Calculated properties

With PBEsol+D3(BJ), we obtain for Hg4 Mg1 S1 Te4 (space group Imm2) a volume of 31.7 Å3/atom.